crystal	case	method	remark	result
amorphous InGaZnO_x (In/Ga/Zn molar ratio 3/1/2)	O atom (bonded to 1 In, 1 Ga and 1 Zn; to 2 In, 1 Ga and 1 Zn without the defect; 2.42 Å from the defect) at an O vacancy (charge 0; the missing O was bonded to 2 In and 1 Ga; nearest metals In at 1.5 Å, In at 1.6 Å, Ga at 2.9 Å, Ga at 3.1 Å and In at 3.4 Å)	LAK on r2SCAN geometries	such values missed their lab check; a learned potential made the glass; it may ionize in a larger cell; includes a lasting rearrangement of the glass	¹⁷O NMR quadrupolar coupling parameter C_Q 4.55 MHz
amorphous InGaZnO_x (In/Ga/Zn molar ratio 2/1/2)	O atom (bonded to 2 In and 1 Zn; 3.94 Å from the defect) at interstitial H (charge -1; as a hydroxyl; nearest metals Zn at 2.3 Å, Zn at 2.4 Å, In at 2.5 Å, In at 2.7 Å and In at 3.3 Å)	r2SCAN	such values missed their lab check; a learned potential made the glass; metals trap two of the electrons, and in HSE06 such forms are almost never as stable as charge +1; includes a lasting rearrangement of the glass	¹⁷O NMR quadrupolar coupling parameter C_Q 3.59 MHz; electric field gradient asymmetry parameter 0.33
amorphous InGaZnO4 of low density (4.75 g/cm³)	O atom (bonded to 3 In and 1 Zn; 3.77 Å from the defect) at interstitial H (charge -1; as H on metal; nearest metals In at 1.9 Å, In at 2.1 Å, In at 2.8 Å, In at 2.8 Å and Zn at 2.9 Å)	HSE06 on r2SCAN geometries	such values missed their lab check; a learned potential made the glass; the structure isn't a minimum in HSE06; usually not the lowest form at this charge	¹⁷O NMR quadrupolar coupling parameter C_Q 1.63 MHz
amorphous InGaZnO_x (In/Ga/Zn molar ratio 1/3/2)	O atom (bonded to 1 In, 1 Ga and 2 Zn; 2.01 Å from the defect) at interstitial H (charge +1; as a hydroxyl; nearest metals Zn at 2.4 Å, Zn at 2.5 Å, In at 2.6 Å, Ga at 2.6 Å and In at 2.7 Å)	LAK on r2SCAN geometries	such values missed their lab check; a learned potential made the glass	¹⁷O NMR quadrupolar coupling parameter C_Q 2.51 MHz
amorphous In-Ga-Zn oxide (In:Ga:Zn = 5:1:6)	O atom (bonded to 2 In, 1 Ga and 1 Zn; 3.89 Å from the defect) at interstitial H (charge +1; as a hydroxyl; nearest metals Zn at 2.5 Å, Zn at 2.6 Å, In at 2.7 Å, In at 3.0 Å and Zn at 3.3 Å)	LAK on r2SCAN geometries	such values missed their lab check; a learned potential made the glass; the sign means little, as η is near 1	¹⁷O NMR quadrupolar coupling parameter C_Q -2.85 MHz
amorphous In-Zn oxide (In:Zn = 1:5)	O atom (bonded to 4 Zn; 3.49 Å from the defect) at an O vacancy (charge 0; the missing O was bonded to 4 Zn; nearest metals Zn at 1.5 Å, Zn at 1.8 Å, Zn at 2.0 Å, Zn at 2.4 Å and Zn at 3.2 Å)	r2SCAN	such values missed their lab check; a learned potential made the glass	¹⁷O NMR quadrupolar coupling parameter C_Q 3.19 MHz; electric field gradient asymmetry parameter 0.81
amorphous Ga2O3	O atom (bonded to 3 Ga at 1.85 to 2.09 Å), defect-free, quenched sample 1	HSE06 on r2SCAN geometries	such values missed their lab check; a learned potential made the glass	¹⁷O NMR quadrupolar coupling parameter C_Q 5.20 MHz
amorphous In-Ga oxide (In:Ga = 1:5)	O atom (bonded to 4 Ga; 2.63 Å from the defect) at interstitial H (charge +1; as a hydroxyl; nearest metals Ga at 2.4 Å, Ga at 2.5 Å, In at 2.7 Å, Ga at 2.8 Å and Ga at 3.0 Å)	r2SCAN	such values missed their lab check; a learned potential made the glass	¹⁷O NMR quadrupolar coupling parameter C_Q -2.71 MHz; electric field gradient asymmetry parameter 0.60
amorphous InGaZnO_x (In/Ga/Zn molar ratio 10/1/1)	O atom (bonded to 3 In; 3.03 Å from the defect) at interstitial H (charge -1; as H on metal; nearest metals In at 1.8 Å, In at 2.1 Å, Ga at 2.9 Å, In at 3.6 Å and In at 3.7 Å)	HSE06 on r2SCAN geometries	such values missed their lab check; a learned potential made the glass; usually not the lowest form at this charge	¹⁷O NMR quadrupolar coupling parameter C_Q 4.26 MHz
amorphous In-Ga-Zn oxide (In:Ga:Zn = 5:1:3)	O atom (bonded to 3 In and 1 Zn at 2.01 to 2.44 Å), defect-free, quenched sample 3	r2SCAN	such values missed their lab check; a learned potential made the glass	¹⁷O NMR quadrupolar coupling parameter C_Q -2.59 MHz; electric field gradient asymmetry parameter 0.79
amorphous InGaZnO_x (In/Ga/Zn molar ratio 2/2/1)	O atom (bonded to 3 In and 1 Ga; 3.66 Å from the defect) at interstitial H (charge +1; as a hydroxyl; nearest metals In at 2.6 Å, Ga at 2.6 Å, In at 2.7 Å, Ga at 2.7 Å and Ga at 3.0 Å)	r2SCAN	such values missed their lab check; a learned potential made the glass	¹⁷O NMR quadrupolar coupling parameter C_Q 3.50 MHz; electric field gradient asymmetry parameter 0.42
amorphous InGaZnO_x (In/Ga/Zn molar ratio 1/1/4)	O atom (bonded to 4 Zn; to 3 Zn without the defect; 3.91 Å from the defect) at an O vacancy holding one H (charge -1; as H on metal; the missing O was bonded to 4 Zn; nearest metals Zn at 1.1 Å, Zn at 1.6 Å, Zn at 2.2 Å, Zn at 3.2 Å and Zn at 3.3 Å)	LAK on r2SCAN geometries	such values missed their lab check; a learned potential made the glass; metals trap two of the electrons, and in HSE06 such forms are almost never as stable as charge +1; includes a lasting rearrangement of the glass	¹⁷O NMR quadrupolar coupling parameter C_Q 1.25 MHz
amorphous In-Ga-Zn oxide (In:Ga:Zn = 1:1:2)	O atom (bonded to 2 In and 2 Zn; 2.85 Å from the defect) at interstitial H (charge -1; as a hydroxyl; nearest metals Zn at 2.5 Å, Zn at 2.6 Å, Ga at 2.9 Å, In at 3.4 Å and Ga at 3.5 Å)	r2SCAN	such values missed their lab check; a learned potential made the glass; metals trap two of the electrons, and in HSE06 such forms are almost never as stable as charge +1	¹⁷O NMR quadrupolar coupling parameter C_Q 1.75 MHz; electric field gradient asymmetry parameter 0.77
a-Ga-Zn-O (cation ratio Ga:Zn = 1:5)	O atom (bonded to 1 Ga and 2 Zn; 3.83 Å from the defect) at an O vacancy (charge 0; the missing O was bonded to 4 Zn; nearest metals Zn at 1.6 Å, Zn at 1.7 Å, Zn at 1.7 Å, Zn at 1.9 Å and Zn at 3.7 Å)	r2SCAN	such values missed their lab check; a learned potential made the glass	¹⁷O NMR quadrupolar coupling parameter C_Q -4.37 MHz; electric field gradient asymmetry parameter 0.70
amorphous Ga-Zn oxide (Ga:Zn = 1:2)	O atom (bonded to 1 Ga and 2 Zn; 3.11 Å from the defect) at an O vacancy holding one H (charge -1; as H on metal; the missing O was bonded to 2 Ga and 2 Zn; nearest metals Ga at 1.8 Å, Zn at 2.6 Å, Zn at 2.8 Å, Zn at 3.3 Å and Zn at 3.4 Å)	r2SCAN	such values missed their lab check; a learned potential made the glass; metals trap two of the electrons, and in HSE06 such forms are almost never as stable as charge +1; includes a lasting rearrangement of the glass	¹⁷O NMR quadrupolar coupling parameter C_Q 4.77 MHz; electric field gradient asymmetry parameter 0.78
amorphous In-Zn oxide (In:Zn = 1:2)	O atom (bonded to 2 In and 2 Zn at 2.04 to 2.26 Å), defect-free, quenched sample 2	r2SCAN	such values missed their lab check; a learned potential made the glass	¹⁷O NMR quadrupolar coupling parameter C_Q -2.20 MHz; electric field gradient asymmetry parameter 0.76